DFT results

With r2SCAN+rVV10, we obtain for C14H9IN2 in P-1 a NN C–H separation of 1.08 Å, a NN C–N separation of 1.16 Å, a closest C–C contact distance of 1.38 Å and a NN C–I separation of 2.10 Å.

With r²SCAN, we obtain for Cr3Mn3Ni16Si7 in R3m a NN Ni–Si separation of 2.24 Å, a NN Mn–Ni separation of 2.61 Å and a NN Cr–Ni separation of 2.64 Å.

With r2SCAN+rVV10, we obtain for Rb4AsCl in I41/amd a NN Rb–As separation of 3.45 Å and a NN Rb–Cl separation of 3.49 Å.

With r²SCAN, we obtain for Ga2Ir2Zn in P4/mbm a NN Ir–Ga separation of 2.50 Å and a NN Ir–Zn separation of 2.69 Å.

Calculations on Ag3Ga2Al2 in C2/m with r²SCAN yield a closest Ga–Ga contact distance of 2.57 Å, a NN Ag–Al separation of 2.66 Å and a NN Ag–Ga separation of 2.67 Å.

Calculations on AsLiOPu in P4/nmm with r²SCAN yield a NN Pu–O separation of 2.31 Å and a NN Li–As separation of 2.58 Å.

Calculations on BiPtS in P2_13 with r²SCAN yield a NN Pt–S separation of 2.55 Å and a NN Bi–S separation of 2.67 Å.

Calculations on Au4BaSn12 in Im-3 with r²SCAN yield a NN Au–Sn separation of 2.76 Å and a NN Ba–Sn separation of 3.71 Å.

Calculations on Au2CaZn5 in Immm with r²SCAN yield a NN Au–Zn separation of 2.57 Å and a NN Ca–Au separation of 3.12 Å.

Calculations on CdI4Li2 in I-4 with r2SCAN+rVV10 yield a NN Li–I separation of 2.75 Å and a NN Cd–I separation of 2.81 Å.

Calculations on AgNp3O12Tl4 in Im-3m with r2SCAN+U yield a NN Np–O separation of 1.91 Å, a NN Ag–O separation of 2.40 Å and a NN Tl–O separation of 3.04 Å.

With r²SCAN, we obtain for MgSi in P-1 a closest Si–Si contact distance of 2.38 Å and a NN Mg–Si separation of 2.70 Å.

With r²SCAN, we obtain for B2 IrLu a NN Lu–Ir separation of 2.89 Å.

With r²SCAN, we obtain for In5Mg7 in C2/m a NN Mg–In separation of 3.02 Å and a closest Mg–Mg contact distance of 3.11 Å.

Calculations on AgAt2Hg in P-1 with r2SCAN+rVV10 yield a closest Hg–Hg contact distance of 2.61 Å, a NN Hg–At separation of 2.81 Å, a closest Ag–Ag contact distance of 2.87 Å and a NN Ag–At separation of 2.93 Å.

Calculations on S4Sc8Se3 in C2/m with r²SCAN yield a NN Sc–S separation of 2.50 Å and a NN Sc–Se separation of 2.64 Å.